Computed values

FeGa3 (111) (P4_2/mnm) on top of SnS (100) (Pnma) | r2SCAN+rVV10 with HSE06 band edges | valence band discontinuity ΔEv (positive if higher in FeGa3): 0.229 eV | conduction band discontinuity ΔEc (positive if higher in FeGa3): -0.0791 eV
Li3P (10-10) (P6_3/mmc) with a Cu (111) (Fm-3m) overlayer, fit 2 | r2SCAN+rVV10 with HSE06 band edges (remark: this method failed a lab check: a barrier's change between two metals on one substrate) | electron injection barrier: 0.238 eV | hole injection barrier: 1.05 eV